## ScInCO (P6₃mc)
MS0 results
electron effective mass: 0.32 electron masses

## CsPbSe₃ (P1̄)
TASK results
electron effective mass: 0.49 electron masses

## SnHfSi₂O₈ (Cmmm)
DFT-r2SCAN results
electron effective mass: 0.41 electron masses

## ScAuTe2 (R-3m)
SCAN results
electron effective mass: 0.25 electron masses

## InSb₂Se (P1̄)
DFT-r2SCAN results
electron effective mass: 0.46 electron masses

## PbZn3Se4 (R3m)
DFT (LDA) results
electron effective mass: 0.52 electron masses

## NaSnAs (P3m1)
DFT-PBEsol results
electron effective mass: 0.22 electron masses

## BaSr₂Tl₃S₃Cl₃ (Cm)
SCAN results
electron effective mass: 0.36 electron masses

## CrSbF₆ (R3̄)
r²SCAN+rVV10 results
electron effective mass: 1.07 electron masses

## SrNiH₆ (R3̄m)
TASK results
electron effective mass: 0.46 electron masses

## BaCaIn₂AsP (C2/m)
DFT-r2SCAN results
remark: doubtful
electron effective mass: 0.18 electron masses

## CuZnCl₃ (Cmc2₁)
r²SCAN+D3(BJ) results
electron effective mass: 0.36 electron masses

## CaCdAsCl (R3̄m)
HSE06+D3(BJ) results
electron effective mass: 0.19 electron masses

## Cu₂Al₂S₃O (Pm)
DFT-r2SCAN results
electron effective mass: 0.31 electron masses

## RbPN₂ (I4/mcm)
DFT-r2SCAN results
electron effective mass: 0.45 electron masses

## MgGeS2 (R-3m)
TASK results
remark: doubtful
electron effective mass: 0.37 electron masses

## ordered CdS₀.₄Te₀.₆ (Imm2)
DFT-r2SCAN results
electron effective mass: 0.10 electron masses

## KAgNaIrH₆ (F4̄3m)
AK13 results
remark: doubtful
electron effective mass: 6.53 electron masses

## SrC₂N₂Se₂ (C2/c)
DFT-PBEsol results
remark: doubtful
electron effective mass: 1.50 electron masses

## GaAl₅P₃Bi₃ (Pmm2)
mTASK results
electron effective mass: 0.34 electron masses

## SrPb₄Se₅ (Immm)
DFT-r2SCAN results
remark: doubtful
electron effective mass: 0.35 electron masses

## Pb₂AlTaO₆ (Fm3̄m)
r²SCAN+rVV10 results
electron effective mass: 0.28 electron masses

## LaRhH₆ (R3̄m)
DFT-r2SCAN results
electron effective mass: 0.58 electron masses

## Sn₃PbO₆ (R3)
DFT-PBEsol results
electron effective mass: 2.39 electron masses

## BiGaO3 (Cm)
DFT-r2SCAN results
electron effective mass: 0.38 electron masses

## CdZnAlIn₃O₈ (R3m)
optPBE-vdW results
electron effective mass: 0.20 electron masses

## In2GaAl2N5 (I-4m2)
OFR2 results
electron effective mass: 0.14 electron masses

## Cs₃Au₂I (Immm)
DFT-PBEsol results
electron effective mass: 0.47 electron masses

## Na₄AuI₂Cl (P2/m)
DFT-PBEsol results
electron effective mass: 0.36 electron masses

## In₂TeS₄ (C2/m)
rVV10 results
electron effective mass: 0.31 electron masses

## Mg₂HfZrN₄ (P2/m)
DFT (LDA) results
remark: doubtful
electron effective mass: 0.32 electron masses

## ordered Mg₀.₇₅Hg₀.₂₅O (C2/m)
DFT (LDA) results
electron effective mass: 0.24 electron masses